| Crystal | Symmetry | Method | Volume [Å³/atom] |
|---|---|---|---|
| cubic Sn₂Cu | Fm3̄m | HSE06 | 22 |
| trigonal V₂HfSiC₄ | P3m1 | r2SCAN-L | 12 |